| formula | space group | system | functional | remark | emission bandwidth at 0 K for electron capture by a center of charge +5 [eV] |
|---|---|---|---|---|---|
| monoclinic HfO2 | P21/c | P on O's site, on the O site with 3 Hf neighbours at a mean 2.08 Å, net spin 0 μB at charge +5 and 1 μB at charge +4, in a metastable form at charge +4 | DD-r2SCAN | it has rearranged away from the named sites; one charge is never the lowest (negative U); such values missed their lab check | 0.46 |